DFT results

Calculations on a surface C atom (bonded to 3 Si, and to P of the adsorbate; level with the adsorbate-free surface's top heavy atom) beside reacted PH3 (split into PH2 (on C) and H (on Si)) on clean 4H-SiC (11$\bar{2}$0) (coverage 0.93 per nm²) with r2SCAN+rVV10 (remark: other products may be lower) yield a shortest bond length C-Si of 1.87 Å, a longest bond length C-Si of 1.94 Å and a bond length C-P (to the adsorbate) of 1.83 Å.